Simulation summary

crystal & system & functional & remark & E_seg relative to the middle of the film (negative means favorable) [eV per Sm] \\
\hline
free-standing (001) slab of monoclinic (P21/c) Hf0.5Zr0.5O2 with 6 cation layers & 2×1 cell with Hf and Zr in alternating planes, unpassivated surfaces, 2 Sm replacing Hf and 1 O vacancy per 53-Å² cell, dopants in the outer cation layer at the side with the lower vacuum level before doping & r2SCAN+rVV10 & this method missed its lab check; includes a rearrangement of a face with the dopants in the middle & -0.831 \\
substrate-free TiO2 film (tetragonal rutile, P42/mnm) with (110) orientation and 6 layers of cations & 2×1 cell with bare faces: 2 Sm substituted for Ti, 1 V_O, 38 Å² cell, dopant layer = 2nd cation layer from the surface & LDA on r2SCAN+rVV10 geometries & the same calculation in r2SCAN+rVV10 missed its lab check & -0.299 \\
freestanding (100)-oriented ZrO2 thin film 6 cation layers thick, cut from the ferroelectric orthorhombic Pca2_1 phase & Sm-doped in the second cation plane, 2 Zr replaced and 1 O removed per 1×2 cell of 51 Å², no adsorbates, polar axis c & one-shot HSE06 on r2SCAN+rVV10 orbitals and geometries & the same calculation in r2SCAN+rVV10 missed its lab check; the doped film is only metastable with the dopants in the middle; includes a rearrangement of a face with the dopants in the middle & -0.129 \\